Computed values

| formula | space group | case | method | electron mobility from full matrix elements [cm²/(V s)] |
|---|---|---|---|---|
| InKO₂ | P6₃/mmc, hexagonal | carriers: electrons | full matrix elements in PBEsol, on HSE06's bands | 160 |